DFT results

r2SCAN on r2SCAN+rVV10 geometries predicts that the reaction Ta-O + HF → Ta-F + H-O of one molecule with one Ta-O bond in amorphous Ta2O5 (at one 2.01 Å bond picked for a low transition state, with the attacked Ta bonded to 5 O, and the leaving O to 3 Ta at angles of 100° and 141° to the bond) (remark: the same calculation in r2SCAN+rVV10 missed its lab check on reaction energies; a learned potential made the glass; the search is unsure in glasses with a metal; the attacked bond doesn't fully break) has a reaction energy relative to the gas-phase molecule and the pristine glass (negative = exothermic) of -0.48 eV.
rev-vdW-DF2 gives the reaction CNH* → NH* + C* on Ru(10-15) (remark: not checked against measurements) an energy change of the surface reaction, each species adsorbed on its own of 0.03 eV.
r2SCAN+rVV10//rev-vdW-DF2 gives the reaction WOCl4* + Si* → WOCl3* + SiCl* on W(110) (remark: this method puts whole depositions too far uphill) an energy change of the surface reaction, each species adsorbed on its own of -0.51 eV.
rev-vdW-DF2 gives CH3OH* → CH3O* + H* on Mo(110) precovered with 2.7 CH2CHCH2/nm² (1.12 nm² cell) (remark: not checked against measurements) an energy change of the surface reaction, each species adsorbed on its own of -1.59 eV.
r2SCAN+rVV10//rev-vdW-DF2 gives the surface reaction Ti(CH3)2_ads + H_ads → Ti(CH3)_ads + CH4_ads on Si-terminated C54-TiSi2(111) (remark: this method puts whole depositions too far uphill) an energy change of the surface reaction, each species adsorbed on its own of -0.49 eV.
RPBE//rev-vdW-DF2 gives the surface step CHCHO* + O* → CHCO* + OH* on the (211) face of rhodium (remark: not checked against measurements) an energy change of the surface reaction, each species adsorbed on its own of -0.43 eV.
rev-vdW-DF2 predicts that cyclo[CH(SiH2)CHCHCHCH](ads) → cyclo[CH(SiH)CHCHCHCH](ads) + H(ads) on the mixed Ru/Si-terminated (110) surface of CsCl-structured RuSi (remark: not checked against measurements) has an energy change of the surface reaction, each species adsorbed on its own of 0.17 eV.
rev-vdW-DF2//r2SCAN+rVV10 gives the etch step (*Si)GeCl3 + *Si-Cl → *Si-*Si + GeCl4(g), where the two that stay were already bonded before the step (GeCl4 leaving, with a neighbour's Cl; once the site has reacted with 2 Cl2; Ge in place of the reacting Si atom) on Si(100)-(2×1):Cl with one Cl on each dimer atom (1.18 nm² cell) (remark: r2SCAN+rVV10 missed its lab check on desorption; includes the strain of a crowded layer) a ΔE_r for forming the separated products of -0.03 eV.
r2SCAN+rVV10//rev-vdW-DF2 predicts that the reaction AlH(EtCp)* → AlH* + (EtCp)* on Al/Ni-terminated NiAl(110) (remark: this method puts whole depositions too far uphill) has an energy change of the surface reaction, each species adsorbed on its own of 0.30 eV.
r2SCAN+rVV10 predicts that the reaction [C4H7O2]* + Mo(CO)6 → [C4H7O2]Mo(CO)5* + CO at a full inhibitor layer of butanoic acid (bound by nPrCOOH + OH* → C4H7O2* + H2O; 4.5 per nm²), less one molecule per cell, on amorphous Al2O3 with 7.2 OH per nm² (1.11 nm² cell) (remark: not checked against measurements; one patch of a glass that a learned potential made; the reference layer relaxed to a lower form; the slab has a lower form) has a ΔE, separated reactants → adsorbed products of 0.35 eV and a reaction energy from the separated reactants to the separated products of 0.43 eV.
PBE0-D3(BJ) on r2SCAN+rVV10 geometries gives the reaction Si-CH3 + HCl → Si-Cl + CH4 of one molecule with one Si-CH3 bond in organosilica glass (SiCOH) with Si:CH3 = 3:2 (model composition Si27C18O45H54) (mean over 3 typical bonds) (remark: the same calculation in r2SCAN+rVV10 missed its lab check on reaction energies; the glass is a bond-switching model) a reaction energy ΔE (from the isolated molecule and bare glass, byproduct released as gas, negative if favorable) of -1.02 eV.
RPBE//rev-vdW-DF2 gives the reaction CHC* → CH* + C* on Al/Sc-terminated Al3Sc(111) precovered with 13.8 N per nm² (1.16 nm² cell) (remark: not checked against measurements; the surface itself rearranges; the layer rearranges into a lower form than its reference; the layer rearranges into a higher form than its reference, and a lower one may exist; an adsorbed state may be short-lived; an adsorbed atom has sunk below the surface; the layer has a lower arrangement that the search missed; the layer is metastable) an energy change of the surface reaction, each species adsorbed on its own of 0.56 eV.
rev-vdW-DF2 gives the reaction Mo((CH3)3CN)2N* → Mo((CH3)3CN)2* + N* on Mo/N-terminated β-Mo2N(001) (remark: this method puts whole depositions too far uphill; the program warned about an electronic state) an energy change of the surface reaction, each species adsorbed on its own of -0.68 eV.
r2SCAN on r2SCAN+rVV10 geometries predicts that the reaction Si-OH + H2 → Si-H + H2O of one molecule with one Si-OH bond in amorphous SiO2 with one OH group to six Si (modelled as Si36O75H6) (at one 1.62 Å bond picked as typical, with the attacked Si bonded to 4 O, and the leaving O to 1 H and 1 Si at an angle of 124° to the bond) (remark: the same calculation in r2SCAN+rVV10 missed its lab check on reaction energies; the glass is a bond-switching model) has a reaction energy ΔE (from the isolated molecule and bare glass, byproduct released as gas, negative if favorable) of 1.12 eV.
r2SCAN+rVV10//rev-vdW-DF2 gives the reaction SiH4* → SiH3* + H* on Si-terminated TaSi2(10-12) (remark: not checked against measurements) an energy change of the surface reaction, each species adsorbed on its own of -0.53 eV.
r2SCAN+rVV10 predicts that the reaction O-H* + HfCp(NMe2)3 → O-Hf(C5H5)(NMe2)2* + HNMe2 (HfCp(NMe2)3 = (cyclopentadienyl)tris(dimethylamido)hafnium) on amorphous SiO2 film surface with an areal OH density of 4.1/nm² (1.45 nm² cell) (remark: not checked against measurements; one patch of a glass that a learned potential made; the slab has a lower form) has a ΔE, separated reactants → adsorbed products of -1.98 eV, a reaction energy from the separated reactants to the separated products of -1.74 eV and a byproduct desorption energy, E_des of 0.24 eV.
RPBE//rev-vdW-DF2 gives the process Ti(NH3)F2(a) → Ti(NH2)(HF)F(a) at the N/Ti-terminated TiN(100) surface (remark: this method puts whole depositions too far uphill) an energy change of the surface reaction, each species adsorbed on its own of 1.45 eV.
rev-vdW-DF2 predicts that F atom transfer from adsorbed SiF3 to the Si-terminated (112) surface of tetragonal WSi2, leaving SiF2* (remark: not checked against measurements) has an energy change of the surface reaction, each species adsorbed on its own of -0.06 eV.
ωB97M-V//r2SCAN+rVV10 gives the reaction [C2H3O2]* + Mo(NtBu)2(NMe2)2 → NMe2* + [C2H3O2]Mo(NtBu)2(NMe2) (Mo(NtBu)2(NMe2)2 = bis(tert-butylimido)bis(dimethylamido)molybdenum) at a full inhibitor layer of acetic acid (bound by AcOH + NH2* → C2H3O2* + NH3; 4.3 per nm²) on NH2/NH-terminated amorphous Si3N4 (4.3 NH2/nm², 4.3 NH/nm²) (1.16 nm² cell) (remark: not checked against measurements; its edge-sharing tetrahedra may be unusually reactive; one patch of a glass that a learned potential made; other bonds change too; the slab has a lower form) a ΔE, separated reactants → adsorbed products of 0.39 eV and a reaction energy from the separated reactants to the separated products of 1.31 eV.
RPBE//rev-vdW-DF2 gives dissociation of adsorbed CH2N into adsorbed HCN and an adsorbed H atom on Si-terminated IrSi(011) (axes b < a < c) (remark: not checked against measurements) an energy change of the surface reaction, each species adsorbed on its own of 0.29 eV.
RPBE//rev-vdW-DF2 gives BH2OC(CF3)(CHC(CF3)(O))* → BHOC(CF3)(CHC(CF3)(O))* + H* on Ir(211) (remark: not checked against measurements; a bond is so stretched that an adsorbate may be little more than its pieces) an energy change of the surface reaction, each species adsorbed on its own of -0.46 eV.
HSE06-D3(BJ)//r2SCAN+rVV10 predicts that the reaction CH3* + H* → CH4(g) (recombinative desorption) at the two atoms of the upper terrace's last dimer (Si-CH3 and Ge-H) on otherwise clean Si(001)-(2×1) with rebonded SB step edges (4.73 nm² cell) (remark: not checked against measurements; a structure isn't fully relaxed; its electronic state is in doubt; the steps were kept buckled, though a level form with spins is lower in some methods) has a reaction energy to the adsorbed products, before desorption of 1.36 eV.
r2SCAN+rVV10 gives the reaction SiH3Me → SiH2Me* + H* (SiH3Me = methylsilane) on amorphous HfO2 film surface with an areal OH density of 6.7/nm² (1.19 nm² cell) (remark: not checked against measurements; one patch of a glass that a learned potential made; the product is barely a minimum) a ΔE, separated reactants → adsorbed products of 0.22 eV.
rev-vdW-DF2//r2SCAN+rVV10 gives the reaction Hf(OtBu)4 → C16H35HfO4* + H* (by C-H scission; Hf(OtBu)4 = tetrakis(tert-butoxo)hafnium) on Cu(111) (clean surface) (1.48 nm² cell) (remark: not checked against measurements) a reaction energy before product desorption, relative to the separated reactants, with the surface annealed of -0.09 eV.
optB88-vdW//rev-vdW-DF2 gives decomposition of adsorbed CHCCHCC to adsorbed CHCC and adsorbed CHC on Al/Ir-terminated IrAl(110) (remark: not checked against measurements) an energy change of the surface reaction, each species adsorbed on its own of 1.01 eV.
optB88-vdW//rev-vdW-DF2 predicts that the surface step CH3CO* + O* → CH2CO* + OH* on the (0001) face of cobalt (remark: not checked against measurements) has an energy change of the surface reaction, each species adsorbed on its own of 0.52 eV.
rev-vdW-DF2 on r2SCAN+rVV10 geometries predicts that the reaction Si-O + NH3 → Si-NH2 + H-O of one molecule with one Si-O bond in SiOₓ (amorphous, x = 1.75, cell formula Si40O70) (at one 1.63 Å bond picked as typical, with the attacked Si bonded to 3 O and 1 Si, and the leaving O to 2 Si at an angle of 147° to the bond) (remark: the same calculation in r2SCAN+rVV10 missed its lab check on reaction energies; the glass is a bond-switching model; other bonds change too; the attacked bond doesn't fully break) has a reaction energy relative to the gas-phase molecule and the pristine glass (negative = exothermic) of 1.02 eV.
r2SCAN+rVV10//rev-vdW-DF2 predicts that the reaction NH3* + O* → NH2* + OH* on Si-terminated tetragonal MoSi2(112) (remark: not checked against measurements) has an energy change of the surface reaction, each species adsorbed on its own of -0.59 eV.
r2SCAN+rVV10//rev-vdW-DF2 predicts that the reaction Hf(Cp)* → Hf* + (Cp)* on Hf/N-terminated HfN(100) (remark: this method puts whole depositions too far uphill; the program warned about an electronic state) has an energy change of the surface reaction, each species adsorbed on its own of 1.10 eV.
r2SCAN+rVV10//rev-vdW-DF2 gives CCCC(ads) → CCC(ads) + C(ads) on mixed-terminated (Al/Rh) RhAl(110) (remark: not checked against measurements) an energy change of the surface reaction, each species adsorbed on its own of 1.48 eV.
HSE06-D3(BJ)//r2SCAN+rVV10 gives the reaction O-H* + MoO2Cl2 → O-MoO2Cl* + HCl at a full inhibitor layer of 3-hexyne (bound by hexyne + H* → C6H11*; 2.7 per nm²) on amorphous TiO2 film surface with an areal OH density of 4.1/nm² (1.46 nm² cell) (remark: not checked against measurements; one patch of a glass that a learned potential made; the separated products may be too high) a reaction energy from the separated reactants to the separated products of -0.21 eV.
rev-vdW-DF2 gives Al(CH3)3Br(ads) + TiBr3(ads) → Al(CH3)2Br(ads) + Ti(CH3)Br3(ads) on Al-terminated γ-TiAl(110) (remark: this method puts whole depositions too far uphill) an energy change of the surface reaction, each species adsorbed on its own of -0.81 eV.